Calculated properties

Crystal  Space group  Method  Result
KNaNbOF5  Pna21  r2SCAN  elastic stiffness C44 18.0 GPa; elastic stiffness C55 10.3 GPa; elastic stiffness C66 21.5 GPa
BaNiF4  Cmc2_1, no. 36  r2SCAN+U and HSE06  elastic stiffness C11 152 GPa; elastic stiffness C12 39.3 GPa; elastic stiffness C13 64.6 GPa; elastic stiffness C22 80.7 GPa; elastic stiffness C23 34.3 GPa; elastic stiffness C33 96.3 GPa